Simulation summary

## AlSb (space group F-43m), Mg on Al's site at the intrinsic stacking fault on (111), charge -1, relative to its site in the bulk on the polar fault's lower-energy side
r²SCAN (VASP) results
remark: not checked against measurements; uncertain by about 0.005 eV from the potential step across the fault
segregation energy in a hexagonally stacked layer 0.5 Å from the fault centre towards the cation face: -0.024 eV
relative energy of the site in a hexagonally stacked layer 3.1 Å from the fault centre towards the anion-terminated face: -0.017 eV
site energy ΔE in a cubic stacking environment, 4.0 Å from the centre of the planar defect towards the cation-terminated face: -0.004 eV
site energy ΔE in a cubic stacking environment, 11.2 Å from the centre of the planar defect towards the cation-terminated face: 0.006 eV

## the aqueous equilibrium [Si(OH)4] + C6H5NO2 ⇌ [Si(C6H4NO2)(OH)3] + H2O, ligand, in any protonation state: picolinate
PBE0-D3(BJ)/SMD//B3LYP-D4 with 12 explicit outer waters results
remark: not checked against measurements, and ωB97M-V/SMD's mean absolute error on binding constants is 1.8 log units
decadic logarithm of Keq at 25 °C: -6.6

## the reaction SiH* → H* + Si* on Si-terminated Mo5Si3(110)
harmonic transition-state theory on optB88-vdW//rev-vdW-DF2 results
remark: the same calculation in rev-vdW-DF2 missed its lab check on barriers
decadic logarithm of the forward rate coefficient in s⁻¹ at 200 °C: 9.7
decadic logarithm of the forward rate coefficient in s⁻¹ at 300 °C: 10.3
decadic logarithm of the forward rate coefficient in s⁻¹ at 400 °C: 10.7
common logarithm of the rate constant of the back reaction in s⁻¹ per site, at 300 °C and unit coverages: 10.9

## Al(CH3)2ClF(a) → Al(CH3)2Cl(a) + F(a) on RhAl(110)-Al/Rh
r²SCAN+rVV10//rev-vdW-DF2 results
remark: the same calculation in rev-vdW-DF2 missed its lab check; only an estimate, as no saddle converged
reaction barrier measured from the adsorbed reactant: 0.91 eV

## zinc blende Al0.75Sc0.25N with Gd on 4.17% of the cation sites, stress-free, one quasi-random Al34Sc12Gd2N48 cell
DFT (LDA) results
remark: not checked against measurements
energy difference from the wurtzite phase, E − E_wurtzite: 109.3 meV per formula unit

## the gas-phase dissociative electron attachment e⁻ + PtS → Pt⁻ + S
PBE0-D3(BJ)//ωB97X-D3(BJ) results
remark: not checked against measurements; includes a large, rough spin-orbit shift
thermochemical threshold Eth(0 K): 2.12 eV

## beta-gallium(III) oxide (space group C2/m), arsenic incorporated on the oxygen sublattice, on the O site with 3 Ga neighbours at a mean 1.91 Å, net spin 0 μB at charge +3 and 1 μB at charge +2, in a metastable form at charge +3
DFT-HSE06 results
remark: it has rearranged away from the named sites; one charge is never the lowest (negative U); from an extrapolated curve; such barriers missed their lab check, and real ones can be far lower
classical thermal barrier for electron capture from the 1D configuration-coordinate model, starting charge state +3: 0.01 eV
Marcus activation energy for electron capture by the defect in charge state +3: 0.01 eV

## organosilicate glass (SiCOH) with CH2 as a quarter of its bridges (modelled as Si32C16O48H32), one Xe atom, at one cell's lowest site, centred 2.97 Å from the nearest atom of the undisturbed glass, closest contact Xe to H 3.07 Å, at rest
r²SCAN+rVV10 results
remark: the glass is a bond-switching model
highest harmonic frequency from the guest-only partial Hessian: 40 cm⁻¹
2nd largest harmonic wavenumber of the guest species with the host immobilized: 30 cm⁻¹
ω_harm of the guest (3rd highest mode, fixed host): 20 cm⁻¹

## reaction Mo((CH3)3CN)2(N(CH3)2)2* + H* → Mo((CH3)3CN)2(N(CH3)2)* + HN(CH3)2* on Mo(110) precovered with 9.1 H per nm², 1.75 nm² cell
r²SCAN+rVV10//rev-vdW-DF2 results
remark: the same calculation in rev-vdW-DF2 missed its lab check on clean surfaces' barriers; the barrier may be too low, as DFT didn't follow the whole path; DFT didn't follow the whole path
ΔE‡ from the separately adsorbed reactants: 1.52 eV

## Σ51 (551)[1-10] symmetric tilt grain boundary in fluorite CoSi2
DFT-r2SCAN results
remark: not checked against measurements; may include another fault beside the boundary; a lower structure may exist; may depend on the cell's size
grain boundary energy (γgb): 0.989 J m⁻²
interfacial excess volume per unit area: 0.02 Å

## amorphous SiO2 with 4.1 OH per nm², reaction O-H* + HfCp(NMe2)3 → O-Hf(C5H5)(NMe2)2* + HNMe2 (HfCp(NMe2)3 = (cyclopentadienyl)tris(dimethylamido)hafnium) at a full inhibitor layer of 2,2,6,6-tetramethyl-3,5-heptanedione (enol) (bound by Hthd + OH* → C11H19O2* + H2O; 1.4 per nm²), 1.45 nm² cell, gas at 10 Pa
transition-state theory on rev-vdW-DF2//r²SCAN+rVV10 results
remark: not checked against measurements; one patch of a glass that a learned potential made; the reference layer relaxed to a lower form; the slab has a lower form; with estimated vibrations
Ea(from adsorbed state, 250 °C) in the Arrhenius rate law: 1.48 eV
log10 of the surface reaction rate constant relative to the adsorbed state, k in s⁻¹, T = 250 °C: -4.7
log10 kr (reverse reaction, kr in s⁻¹) at 250 °C: 10.1
log10 γ (γ = reaction probability per collision) at 250 °C: -17.2

## Ru(C2H5)Cp(CO)2 adsorbed on Ru(0001) precovered with 10.1 H per nm², 1.59 nm² cell
optB88-vdW//rev-vdW-DF2 results
remark: the same calculation in rev-vdW-DF2 missed its lab check on clean surfaces; the search may have missed a lower arrangement of the layer
adsorbate binding energy (negative = attractive): -2.38 eV
change in adsorbate binding energy from the clean surface (positive = weakened, negative = strengthened): 0.26 eV

## a-InGaZnO (In:Ga:Zn = 4:2:3), In atom (bonded to 4 O and 2 H; to 5 O without the defect; 1.86 Å from the defect) at an O vacancy holding two H (charge 0; as two H on metals; the missing O was bonded to 3 In; nearest metals In at 2.0 Å, In at 2.2 Å, In at 2.3 Å, Ga at 3.0 Å and Zn at 3.1 Å)
LAK on r²SCAN geometries results
remark: such values missed their lab check, which had only other elements; a learned potential made the glass; the sign means little, as η is near 1
¹¹⁵In quadrupolar coupling constant C_Q: 126 MHz

## H interstitial in amorphous In-Ga-O (In:Ga = 1:1), 180-atom sample no. 3, Fermi level at the conduction band minimum, against ½H2
DD-PBE0 results
remark: a learned potential made the glass; not checked against measurements; includes a lasting rearrangement of the glass
energy of formation at the most favourable site as a hydroxyl group with two neighbouring trapped electrons (charge -1): -0.10 eV

## amorphous TiO2 with 4.1 OH per nm², reaction [C4H9S]* + TiCl4 → Cl* + [C4H9S]TiCl3 at a full inhibitor layer of butanethiol (bound by BuSH + OH* → C4H9S* + H2O; 2.7 per nm²), 1.46 nm² cell
ωB97M-V//r²SCAN+rVV10 results
remark: not checked against measurements; one patch of a glass that a learned potential made
overall energy change of reaction from isolated reactants to isolated products: 0.36 eV

## the reaction Rh(EtCp)(cod)* → Rh(cyclo[CH2CH2CHCHCH2CHCHCH])(EtCp)* + H* on Rh(211), cod: 1,5-cyclooctadiene
harmonic transition-state theory on RPBE//rev-vdW-DF2 results
remark: the barrier may be far too high, as the path may not begin at the reactant's lowest pose
common logarithm of the rate constant of the back reaction in s⁻¹ per site, at 300 °C and unit coverages: -4.1
reactive sticking coefficient at 300 °C (log10): -16.3

## clean α-Al2O3(0001), surface O atom (bonded to 3 Al, and to Hf of the adsorbate; 0.1 Å below the adsorbate-free surface's top heavy atom; one of 3 alike) beside the adsorbed product of the step Hf(NEtMe)4 → Hf(NEtMe)3* + NEtMe*, coverage 0.73 per nm²
r²SCAN ΔSCF on r²SCAN+rVV10 geometries results
remark: its lab check passed, but had no case like this; the product may have lower forms
O 1s binding energy (referenced to the vacuum level of the adsorbate-free surface, calibrated to one measured line): 535.74 eV
XPS chemical shift of O 1s from the substrate component: 0.40 eV
initial-state component of the O 1s binding energy shift with respect to the substrate line: 0.42 eV
ΔBE_final(O 1s) vs. substrate peak: -0.02 eV

## the gas-phase dissociation SiH3(OAc) → SiH2(OAc) + H
B2GP-PLYP-D3(BJ)//ωB97X-D3(BJ) results
remark: not checked against measurements
BDE(0 K): 3.89 eV

## gas-phase reaction Al(CH3)3 + Si(NH2)4 → Al(CH3)2(NH2) + Si(CH3)(NH2)3, second reactant: a molecular model of an amino group; surface modeled: silicon nitride
transition-state theory with Eckart tunneling on ωB97M-V//ωB97X-D3(BJ) results
remark: not checked against measurements
log10 of the reaction efficiency k/k_coll at 100 °C in the high-pressure limit: -11.2
log10 of the reaction efficiency k/k_coll at 200 °C in the high-pressure limit: -10.2
log10 of the reaction efficiency k/k_coll at 300 °C in the high-pressure limit: -9.5
log10 of the reaction efficiency k/k_coll at 400 °C in the high-pressure limit: -9.0

## isolated slab with 5 metal-atom layers built from bulk P21/c ZrO2 in the (111) orientation, with 2 H2O taken up on each face per 49 Å² cell
LDA on r²SCAN+rVV10 geometries results
remark: not checked against measurements
E_form from bulk monoclinic P21/c and free molecular H2O at 0 K: 73.6 meV per cation

## amorphous InGaZnO4 generated with a cooling rate of 3 K/ps, O atom (bonded to 2 In and 1 Zn at 1.88 to 2.05 Å), defect-free, quenched sample 4
HSE06 on r²SCAN geometries results
remark: such values missed their lab check; a learned potential made the glass
¹⁷O C_Q: 5.37 MHz

## native-oxide model for ruthenium consisting of a disordered RuO2 layer on Ru(0001) with 3.8 OH per square nanometre, MoCl5 adsorbed on a full inhibitor layer of acetic acid (bound by AcOH + OH* → C2H3O2* + H2O; 3.8 per nm²), 1.57 nm² cell
transition-state theory on optB88-vdW//r²SCAN+rVV10 results
remark: not checked against measurements; its electronic state is in doubt; one patch of a glass that a learned potential made; with estimated vibrations
molecular desorption activation energy from the local Arrhenius slope at 400 °C: 1.32 eV
250 °C rate constant for desorption as the intact molecule, as log10(k/s⁻¹): 6.3
400 °C rate constant for desorption as the intact molecule, as log10(k/s⁻¹): 9.2
550 °C rate constant for desorption as the intact molecule, as log10(k/s⁻¹): 10.9

## the reaction Al(N(CH3)2)(Cp)* → Al(N(CH3)2)* + (Cp)* on Al/Co-terminated CoAl(110)
optB88-vdW//rev-vdW-DF2 results
remark: this method puts whole depositions too far uphill
ΔE of reaction with adsorbates at infinite separation: 0.05 eV

## interstitial Ti in amorphous TaN, relaxed from the largest voids, mean over sites
DFT-r2SCAN results
remark: a learned potential made the glass
Bader charge of Ti at the transition state of the easiest hop: 1.56 e
Bader volume of Ti at the saddle point of the lowest-barrier hop: 10.2 Å3
m_Ti at the transition state (TS) of the lowest-barrier hop: 0.0 Bohr magnetons
dNN(Ti) at the saddle point of the lowest-barrier hop: 1.98 Å